{"formula": "Ni3PtGeSi3", "sg": "Pm", "case": "+3% uniaxial strain along [001]", "xc": "PBE", "largest Ge–ligand distance in the first coordination shell [Å]": 2.535, "average transverse strain [%]": -0.973}
{"formula": "GeSi5", "sg": "C2/m", "case": "-1.5% uniaxial strain along [010]", "xc": "LDA", "largest Ge–ligand distance in the first coordination shell [Å]": 2.390, "average transverse strain [%]": 0.295}
{"formula": "Si4CGe3", "sg": "Amm2", "case": "-3% uniaxial strain along [100]", "xc": "PBEsol", "largest Ge–ligand distance in the first coordination shell [Å]": 2.447}
{"formula": "Pb7GeO8", "sg": "Cm", "case": "-2% biaxial strain in the (001) plane", "xc": "rev-vdW-DF2", "largest Ge–ligand distance in the first coordination shell [Å]": 1.960, "out-of-plane strain normal to (001) [%]": 1.882}
{"formula": "GeSi4C", "sg": "Imm2", "xc": "LDA", "largest Ge–ligand distance in the first coordination shell [Å]": 2.323}
{"formula": "ordered PtGe0.5Si0.5", "sg": "Pmn2_1", "case": "+1.5% uniaxial strain along [010]", "xc": "PBEsol", "largest Ge–ligand distance in the first coordination shell [Å]": 2.964, "average transverse strain [%]": -0.564}
{"formula": "NiPd5Ge3", "sg": "Amm2", "case": "+1.2% uniaxial strain along [010]", "xc": "PBEsol", "largest Ge–ligand distance in the first coordination shell [Å]": 2.771, "average transverse strain [%]": -0.491}
{"formula": "GePb5C5Sn", "sg": "Cm", "case": "+3% biaxial strain in the (001) plane", "xc": "PBEsol", "largest Ge–ligand distance in the first coordination shell [Å]": 2.666, "out-of-plane strain normal to (001) [%]": -1.388}
{"formula": "ordered Sn0.5Ge0.5O2", "sg": "Cmmm", "case": "at 5 GPa", "xc": "PBEsol", "largest Ge–ligand distance in the first coordination shell [Å]": 1.934, "relative volume variation [%]": -2.192}
{"formula": "ordered Ge0.25Si0.75O2", "sg": "C2", "case": "-0.5% uniaxial strain along [010]", "xc": "PBEsol", "largest Ge–ligand distance in the first coordination shell [Å]": 1.743, "average transverse strain [%]": 0.006}
{"formula": "NiPd3Ge4", "sg": "Pm", "case": "at 10 GPa", "xc": "PBEsol", "largest Ge–ligand distance in the first coordination shell [Å]": 2.763, "relative volume variation [%]": -5.668}
{"formula": "ordered Si0.5Ge0.25Sn0.25", "sg": "Cm", "case": "-3.6% uniaxial strain along [100]", "xc": "LDA", "largest Ge–ligand distance in the first coordination shell [Å]": 2.598, "average transverse strain [%]": 0.920}
{"formula": "Ge7Si5", "sg": "Cm", "case": "-3.6% biaxial strain in the (001) plane", "xc": "PBEsol", "largest Ge–ligand distance in the first coordination shell [Å]": 2.444, "out-of-plane strain normal to (001) [%]": 2.478}
{"formula": "ordered YRuGe0.5Si0.5", "sg": "Pmn2_1", "case": "+0.5% uniaxial strain along [100]", "xc": "PBE", "largest Ge–ligand distance in the first coordination shell [Å]": 2.593, "average transverse strain [%]": -0.206}
{"formula": "ordered Si0.5Ge0.5", "sg": "P1", "case": "at 10 GPa", "xc": "PBE", "largest Ge–ligand distance in the first coordination shell [Å]": 2.449, "relative volume variation [%]": -10.79}
{"formula": "PtGe2", "sg": "Pnnm", "case": "+1% biaxial strain in the (001) plane", "xc": "r2SCAN", "largest Ge–ligand distance in the first coordination shell [Å]": 2.558, "out-of-plane strain normal to (001) [%]": -1.418}
{"formula": "Sn2CGe", "sg": "Pm", "case": "at 3 GPa", "xc": "PBEsol", "largest Ge–ligand distance in the first coordination shell [Å]": 2.155, "relative volume variation [%]": -4.049}
{"formula": "FeGe2", "sg": "Fmmm", "case": "+2% biaxial strain in the (001) plane", "xc": "PBEsol", "largest Ge–ligand distance in the first coordination shell [Å]": 3.176, "out-of-plane strain normal to (001) [%]": -0.900}
{"formula": "Hg4GeS6", "sg": "Cc", "case": "-1.5% biaxial strain in the (001) plane", "xc": "PBE", "largest Ge–ligand distance in the first coordination shell [Å]": 2.246, "out-of-plane strain normal to (001) [%]": 1.166}
{"formula": "ordered Sn0.5Ge0.5ScSbS4", "sg": "C222", "case": "+4.5% biaxial strain in the (001) plane", "xc": "PBEsol", "largest Ge–ligand distance in the first coordination shell [Å]": 3.042, "out-of-plane strain normal to (001) [%]": -3.555}
{"formula": "ordered Ge0.1Si0.9", "sg": "Cm", "case": "-2% uniaxial strain along [010]", "xc": "PBEsol", "largest Ge–ligand distance in the first coordination shell [Å]": 2.396, "average transverse strain [%]": 0.428}
{"formula": "Co2Pt4Ge3", "sg": "Amm2", "xc": "PBE", "largest Ge–ligand distance in the first coordination shell [Å]": 2.840}
{"formula": "ordered Zr0.5Ti0.5Ge", "sg": "Amm2", "case": "-0.75% uniaxial strain along [100]", "xc": "PBE", "largest Ge–ligand distance in the first coordination shell [Å]": 3.266, "average transverse strain [%]": 0.331}
{"formula": "ordered Sn1.5Ge0.5SiN4", "sg": "Pm", "case": "-2% uniaxial strain along [001]", "xc": "PBE", "largest Ge–ligand distance in the first coordination shell [Å]": 1.878, "average transverse strain [%]": 0.708}